Crystal  Symmetry  Functional  Resistivity × MFP, worst axis [×10⁻¹⁶ Ω m²]
intermetallic YCu8Ga4  I4/mmm  r2SCAN meta-GGA  15.4
intermetallic Pd6ZnIn  P4/mmm  r2SCAN meta-GGA  9.15
LaCo2Ge2 (lanthanum cobalt germanide)  I4/mmm  r2SCAN meta-GGA  19.6
La4RhPt2  C2/m  r2SCAN meta-GGA  21.9